NiPd2Si3 [Pnma], (111) surface, no spin | r²SCAN | work function: 4.62 eV
Bi$_{2}$Cd$_{3}$OF$_{10}$ [#166] | DD-r²SCANH with spin-orbit coupling | computed band gap: 5.55 eV
α-Ta2C [P-3m1] | r²SCAN | shear modulus: 149 GPa | Young's modulus: 378 GPa
CoSeS [P213], (100) surface, slab: large | r²SCAN | adsorption energy of OH by r2SCAN: 0.50 eV | adsorption energy of OOH by r2SCAN: 3.76 eV | adsorption energy of OH less that of OOH by r2SCAN: -3.26 eV